1. bare ZnS(110) (zinc-blende phase), etch step HF(g) → F (on 1 Zn) + H (on 1 S), with the surface's Zn-S parted (HF splitting its H-F bond, starting over Zn and S), 1.22 nm^2 surface supercell: ωB97M-V//r²SCAN+rVV10 (remark: not checked against measurements; the product is barely a minimum) reverse activation energy 0.03 eV
2. Si40C44H60 model of a-SiC:H at 42 at% H, reaction Si-C + H2S → Si-SH + H-C of one molecule with one Si-C bond, one representative bond (d = 1.9 Å), attacked Si with 4 C neighbours, leaving C with 2 H and 2 Si neighbours at 106°, 108°, 109° to the bond, no molecule present: r²SCAN+rVV10 (remark: the glass is a bond-switching model) QTAIM charge of the attacked Si center 2.76 e, net atomic charge of the leaving C from Bader analysis -1.39 e